With rev-vdW-DF2, we obtain for the loss of one H atom from adsorbed HCHO to the Al/Sc-terminated Al₃Sc(111) surface, leaving HCO* and H* (remark: not checked against measurements) a reaction energy at infinite separation of the adsorbed species of 0.38 eV.